Computed values

rev-vdW-DF2 gives SnTi2Te6 (P-31m, no. 162) a formation energy per atom of -0.6 eV atom⁻¹.
r2SCAN gives ZrTi3Co4Si4 (I4mm, no. 107) a calculated band gap of 0.0 eV.
PBEsol predicts that Li4Ba2Ca2Sb3As (Cm, no. 8) (remark: doubtful: it relaxed to a cell whose proportions differ from the given one's by over 8%) has a direction-averaged optical dielectric constant of 10.87 and a directionally averaged long-wavelength refractive index of 3.298.
HSE06 gives ZnCdAs4 (P2/m, no. 10) a volume of 21 Å^3/atom.
PET-OMAD-S (machine-learned potential) predicts that Al3Ga (Pm-3m) has an incompressibility of 74 GPa.
PBEsol predicts that Ti3Ge (I4/mmm, no. 139) has a mean density of states in a window of roughly ±0.2 eV centred on EF of 0.958 states/eV per atom, a ⟨vF⟩ of 2.564 10⁵ m/s, a shear modulus (VRH average) of 67.65 GPa, an aggregate Young's modulus Y (VRH) of 173.9 GPa, a C11 of 184.3 GPa and a C12 of 137.0 GPa.
MACE-MPA-0 (machine-learned potential) predicts that LaY2Tl3S3TeSe2 (Cm) has a volume of 30 Å^3/atom.
HSE06 predicts that Fr2ZnF5 (P4/mmm) (+1% uniaxial strain along [110]) (remark: doubtful: the average over energy may be far from the value at the Fermi level itself, and can even change the other way) has a mean density of states in a window of roughly ±0.2 eV centred on EF of 0.705 states/eV per atom.